Calculated properties

RuCa3 [#65] | r2SCAN | volume: 33 Å³ per atom
AgMg3Sb3 [#156] | r2SCAN+rVV10 | volume: 25 Å³ per atom
GaCr2TiC2 [#194] | r2SCAN | volume: 11 Å³ per atom
AuInHfF6 [P-1] | r2SCAN | volume: 14 Å³ per atom